DFT results

[r²SCAN] 3C-SiC [F-43m], Ag on Si's site, in its lowest form at each charge (remark: the spin is unsure; not checked against measurements): relaxation volume at charge -1, Fermi level at the top of the valence band = 9.1 Å^3, trace of the relaxation volume tensor for q = -1, EF at the CBM = 9.6 Å^3, linear strain dependence of the formation energy under in-plane biaxial tension on (001), defect charge -1, Fermi level pinned at the valence band edge = -175 meV/%, strain sensitivity of the defect formation energy under [110] uniaxial tensile stress, signed minimum over orientations (q = -1, Fermi level at VBM) = -105 meV/%, strain coefficient of the formation energy (tension positive) for uniaxial loading along [110] with free lateral relaxation, most positive over orientations, charge -1, Fermi level at EV = -81 meV/%